1. Ca5AsP7 (Cm): PET-OMAD-S+D3(BJ) (machine-learned potential) isotropic shear modulus μ (Hill approximation) 42.67 GPa, aggregate Young's modulus Y (VRH) 103.5 GPa, frequency of the highest optical mode at Γ in the computed cell 476.6 cm^-1, formation energy referenced to the C2/m phases of Ca5P8 and Ca5As8 -2.512 meV per atom, Hill-averaged Poisson ratio 0.213, longitudinal sound speed in the polycrystalline material 6.260 km/s
2. SrMgZn (P4/nmm): PET-OMat-S (machine-learned potential) isotropic shear modulus μ (Hill approximation) 12.37 GPa, aggregate Young's modulus Y (VRH) 31.92 GPa, single-crystal elastic constant C11 35.83 GPa, single-crystal elastic constant C12 25.00 GPa, single-crystal elastic constant C13 18.77 GPa, single-crystal elastic constant C33 33.25 GPa
3. In2GaAsBi2 (Imm2): PET-MAD-S 1.6 (machine-learned potential) isotropic shear modulus μ (Hill approximation) 21.43 GPa, aggregate Young's modulus Y (VRH) 54.79 GPa, Hill-averaged Poisson ratio 0.279, longitudinal sound speed in the polycrystalline material 3.223 km/s, transverse sound velocity vt of the polycrystalline aggregate 1.786 km/s, Debye temperature ΘD from the average sound velocity 185.3 K
4. SrTlO6I (P312): PBEsol+D3 isotropic shear modulus μ (Hill approximation) 31.97 GPa, aggregate Young's modulus Y (VRH) 84.67 GPa, single-crystal elastic constant C11 160.9 GPa, single-crystal elastic constant C12 99.16 GPa, single-crystal elastic constant C13 49.20 GPa
5. YScAl4 (F-43m): MACE-MPA-0 (machine-learned potential) isotropic shear modulus μ (Hill approximation) 60.63 GPa, aggregate Young's modulus Y (VRH) 146.8 GPa, single-crystal elastic constant C11 171.3 GPa, single-crystal elastic constant C12 41.05 GPa, single-crystal elastic constant C44 57.80 GPa, Hill-averaged Poisson ratio 0.210
6. Y3IrAg2 (P-3m1): PET-OMAD-S (machine-learned potential) isotropic shear modulus μ (Hill approximation) 34.86 GPa, aggregate Young's modulus Y (VRH) 92.78 GPa, single-crystal elastic constant C11 140.4 GPa, single-crystal elastic constant C12 76.01 GPa, single-crystal elastic constant C13 61.04 GPa, single-crystal elastic constant C33 146.0 GPa
7. K2CuI (Cmcm): PET-MAD-S 1.6 (machine-learned potential) isotropic shear modulus μ (Hill approximation) 7.34 GPa, aggregate Young's modulus Y (VRH) 17.67 GPa, Hill-averaged Poisson ratio 0.203, longitudinal sound speed in the polycrystalline material 2.644 km/s, transverse sound velocity vt of the polycrystalline aggregate 1.614 km/s, Debye temperature ΘD from the average sound velocity 155.7 K
8. BaTeWO6 (P3): GGA-PBEsol isotropic shear modulus μ (Hill approximation) 19.19 GPa, aggregate Young's modulus Y (VRH) 51.03 GPa, single-crystal elastic constant C11 109.8 GPa, single-crystal elastic constant C12 80.96 GPa, single-crystal elastic constant C13 27.17 GPa
9. CsI (Fm-3m): GGA-PBEsol isotropic shear modulus μ (Hill approximation) 4.43 GPa, aggregate Young's modulus Y (VRH) 11.57 GPa, relative energy E_rel vs. the CsCl-type polymorph 3.59 meV per atom, Hill-averaged Poisson ratio 0.307, longitudinal sound speed in the polycrystalline material 2.030 km/s; vs experimental value: CsI (CsCl structure, Pm-3m): longitudinal speed of sound 2.212 km/s (polycrystal, derived from elastic constants and density, VRH average); CsI (CsCl type, Pm-3m): shear modulus 7.24 GPa (298 K, Hill average of measured single-crystal constants, ultrasonic pulse), Poisson's ratio 0.256 (300 K, Hill average of measured single-crystal constants, ultrasonic pulse); CsI (Pm-3m): Young's modulus 18 GPa
10. BaAl4Ge2Si (P4/mmm): SevenNet-l3i5 (machine-learned potential) (remark: doubtful: it relaxed to a cell whose proportions differ from the given one's by over 8%) isotropic shear modulus μ (Hill approximation) 6.75 GPa, aggregate Young's modulus Y (VRH) 19.09 GPa, single-crystal elastic constant C11 45.27 GPa, single-crystal elastic constant C12 27.76 GPa, single-crystal elastic constant C13 34.56 GPa, single-crystal elastic constant C33 51.39 GPa
11. HgIn2SeTe3 (P1): PET-OMat-S (machine-learned potential) isotropic shear modulus μ (Hill approximation) 11.97 GPa, aggregate Young's modulus Y (VRH) 30.27 GPa, Hill-averaged Poisson ratio 0.264, longitudinal sound speed in the polycrystalline material 2.513 km/s, transverse sound velocity vt of the polycrystalline aggregate 1.423 km/s, Debye temperature ΘD from the average sound velocity 143.0 K
12. GeSi2C2Sn (I-4m2): PET-OMat-S (machine-learned potential) isotropic shear modulus μ (Hill approximation) 71.79 GPa, aggregate Young's modulus Y (VRH) 177.6 GPa, single-crystal elastic constant C11 193.5 GPa, single-crystal elastic constant C12 54.75 GPa, single-crystal elastic constant C13 80.65 GPa, single-crystal elastic constant C33 197.2 GPa